First-principles data

## Cu2In3Sn (Cmmm)
DFT (PBEsol) results
frequency of the lowest Γ-point optical mode (negative values denote imaginary frequencies): -40.51 1/cm